Calculations on Sc₆PtS₂ in #189 with PET-OMAD-S (machine-learned potential) yield a volume of 18 Å^3/atom.
With PBEsol, we obtain for Ti2MoGe2Si4 in C222 (+0.75% biaxial strain in the (100) plane) a volume of 14 Å^3/atom.